First-principles data

Within r2SCAN meta-GGA, the (100) surface plane of GeSc2SeTe3 [Imm2] (thickness t = 14.5 Å) (remark: doubtful: it includes the strain energy of another functional's geometry) is found to have a surface energy of 0.15 J/m². Within PET-MAD-S 1.6 (machine-learned potential), the (11-20) surface plane of BiPd [P6_3/mmc] (thickness t = 4.3 Å) is found to have a surface energy of 0.64 J/m². Within PET-OMAD-S (machine-learned potential), the (11-20) surface plane of Mg2Hg2S3Se [R3m] (thickness t = 8.4 Å) is found to have a surface energy of 0.36 J/m². The (110) surface plane of FeNi2 [Pmmm] (thickness t = 4.0 Å) was studied in MACE-MPA-0 (machine-learned potential), where its surface energy equals 1.83 J/m². The (100) surface plane of In3PAsSb [Imm2] (thickness t = 8.7 Å) was studied in DFT (PBE) (remark: doubtful: it includes the strain energy of another functional's geometry), where its surface energy equals 0.41 J/m². Within DFT (PBEsol), the (010) surface plane of W3GeSi5 [Fmm2] (thickness t = 13.7 Å) is found to have a surface energy of 2.58 J/m². Within DFT-LDA, the (110) surface of rock-salt HfC [Fm-3m] (9.7 Å film) is found to have a surface energy of 4.09 J/m². Experimentally, HfC (phase not stated) has a mean surface energy of 2.13 J/m² (1723 K, multiphase equilibrium). The (110) surface plane of TiMnGa2 [Pmmm] (thickness t = 8.8 Å) was studied in MACE-MPA-0 (machine-learned potential), where its surface energy equals 1.28 J/m². The (100) surface plane of Li2Ag5 [C2/m] (thickness t = 9.6 Å) was studied in DFT (PBEsol) (remark: doubtful: it includes the strain energy of another functional's geometry), where its surface energy equals 0.97 J/m². Within PET-OMAD-S (machine-learned potential), the (11-20) surface plane of HgZnSSe [P3m1] (thickness t = 6.0 Å) is found to have a surface energy of 0.21 J/m². The (010) surface plane of β-disilver telluride [P2_1/c] (thickness t = 9.1 Å) was studied in r2SCAN+D4 (remark: doubtful: it includes the strain energy of another functional's geometry), where its surface energy equals 0.39 J/m². Within DFT (PBE), the (010) surface plane of ordered Hf0.5Zr0.5O2 [Pmmn] (thickness t = 5.4 Å) (remark: doubtful: it includes the strain energy of another functional's geometry) is found to have a surface energy of 1.68 J/m².